crystal, symmetry, method, result
Sc3MgC, C2/m, r2SCAN, "electrons per atom (filled shells, Sc 3d) 1.8; band centre from the Fermi level (filled shells, Sc 3d) -1.57 eV; electrons per atom (filled shells, C 2p) 3.5; band centre from the Fermi level (filled shells, C 2p) -2.61 eV"
SrCaV(PO4)2, P-1, r2SCAN+U, "electrons per atom (filled shells, V 3d) 3.5; band centre from the valence band top (filled shells, V 3d) -0.88 eV; electrons per atom (filled shells, P 3p) 1.0; band centre from the valence band top (filled shells, P 3p) -7.52 eV; electrons per atom (filled shells, O 2p) 5.1; band centre from the valence band top (filled shells, O 2p) -5.25 eV"